Simulation summary

[LDA] Mg4Rh3Ni (R-3m): density of states within about 0.2 eV of the Fermi energy = 0.498 states/eV per atom
[AM05] TiTaMnRu (Cmm2, no. 35): density of states within about 0.4 eV of the Fermi energy = 0.337 states/eV per atom